Task: estimate the DFT-r2SCAN result for PdPtCu2 [Fm-3m].
Answer: occupied Cu d-band center -2.11 eV

Q: What does DFT-r2SCAN give for L11 PtCu [R-3m]?
A: The occupied Cu d-band center is -2.35 eV.